According to the Boltzmann equation for a metal (on r2SCAN's electron-phonon coupling, with PBEsol's spin-orbit correction), SrPt2AuO6 in Cmmm (spin-orbit: if heavy) has a phonon-limited resistivity at 300 K in r2SCAN, with any correction for spin-orbit coupling of 117.54 μΩ cm, a phonon-limited resistivity at 300 K along the best direction of 62.05 μΩ cm, a ratio of the highest to the lowest resistivity by direction of 4.68, a mean free path of electrons at 300 K in r2SCAN, with any correction for spin-orbit coupling of 3.0 nm, a Drude lifetime of the electrons at 300 K in r2SCAN, with any correction for spin-orbit coupling of 10.6 fs and a resistivity at 300 K of a square wire 8 nm wide in r2SCAN, with any correction for spin-orbit coupling of 74.4 μΩ cm.
According to r2SCAN, Ca7Si16O39 in R3 has a formation energy of -3.11 eV/atom.
According to r2SCAN, NbMo$_2$Al in P4$_2$/mmc, no. 131 has a density of 8.17 g/cm³, an energy above competing phases of 21 meV/atom, a cohesive energy of 5.58 eV/atom and a states at Fermi level of 0.53 per eV per atom.
According to r2SCAN+U, CrWO$_5$ in P4/n, no. 85 has a formation energy of -2.02 eV/atom.
According to PBEsol, LaCuC$_2$ in Amm2, no. 38 has a volume of 14.0 Å³/atom.
According to r2SCAN, ZnAlON in P3m1, no. 156 has a volume of 11.0 Å³/atom.
At the r2SCAN+U level, HfW$_6$O$_{14}$ in P3, no. 143 shows a bulk modulus of 235 GPa.
At the r2SCAN level, Ga2MoO6 in P42/mnm shows a density of 5.93 g/cm³ and a cohesive energy of 5.16 eV/atom.
According to PBEsol, TiTaO$_4$ in Cmm2, no. 35 has a net magnetic moment of 0.03 μB/atom.
According to r2SCAN, beta-molybdenum digermanide has a density of 8.88 g/cm³, an energy above competing phases of 47 meV/atom, a cohesive energy of 4.56 eV/atom and a states at Fermi level of 0.12 per eV per atom. As measured, it has a density of 8.91 g/cm³ (β, MoSi2 type, calculated from X-ray cell).
At the perturbation theory (r2SCAN) level, In$_6$S$_7$ (hexaindium heptasulfide) in P2$_1$/m, no. 11 (temperature: 900, bands: hse06, carriers: holes, doping: 19) shows an electronic permittivity, as AMSET was given it of 8.8.
At the r2SCAN level, Si$_5$Se$_6$ in F$\bar{4}$3m, no. 216 shows a density of 3.44 g/cm³, an energy above competing phases of 55 meV/atom and a cohesive energy of 3.88 eV/atom.
At the phonons alone in r2SCAN, at 300 K level, Li2Zr4N5 in P-3m1 shows a mean free path of electrons at 300 K in r2SCAN of 2.6 nm.
According to PBEsol, PrAu₃In₂ in P6₃/mmc (wavelength: 633, thickness: 10) has a least plasma energy over polarisations of 2.60 eV, a ratio of the second-greatest to the greatest of the three principal plasma energies of 1, a reflectance at 633 nm of 71 %, a plasmonic quality −ε1/ε2 at 633 nm of 0.62, a lightness L* of 87 and a redness a* of 0.00.
At the r2SCAN level, the (201) surface of ZnSiS3 in P42/mnm (remark: perhaps lowered by a distortion) shows a surface energy of 0.31 J/m2.
According to r2SCAN, GaSi$_4$As in Imm2, no. 44 has a volume of 21.0 Å³/atom.